Computed values

intermetallic Ca4PdAu in C2/c by r2SCAN → average Ca Bader charge 1.21 e, average Pd Bader charge -2.16 e, average Au Bader charge -2.69 e